| formula | space group | theory | mean spins with what they induce (Pt) [μB] |
|---|---|---|---|
| Sr2PtScO6 | #12 | r2SCAN | 0.96 |